## hydroxylated monoclinic HfO2(-111), with 2.3 terminal OH and 2.3 bridging OH per nm², reaction O-H* + HfCp2Me2 → O-Hf(C5H5)2Me* + CH4 (first ligand exchange), 1.31 nm² cell
r2SCAN+rVV10 results
length of the new Hf-O bond in the product: 1.95 Å

## α-quartz SiO2(10-10) with 7.6 vicinal silanols per nm², reaction O-H* + HfCl4 → O-HfCl3* + HCl (first ligand exchange), 1.31 nm² surface cell
r2SCAN+rVV10 results
length of the new Hf-O bond in the product: 1.91 Å

## a-Al2O3 with a surface OH coverage of 7.2 per nm², reaction O-H* + HfCp2Me2 → O-Hf(C5H5)Me2* + CpH (HfCp2Me2 = bis(cyclopentadienyl)dimethylhafnium), 1.11 nm² supercell
r2SCAN+rVV10 results
remark: one patch of a glass that a learned potential made; the slab has a lower form
length of the new Hf-O bond in the product: 1.90 Å

## bare rutile TiO2(110), reaction HfCl4 → HfCl3* + Cl* (dissociative adsorption), 1.15 nm² cell
r2SCAN+rVV10 results
remark: sensitive to the slab's thickness
length of the new Hf-O bond in the product: 1.92 Å
length of the new Cl-Ti bond in the product: 2.25 Å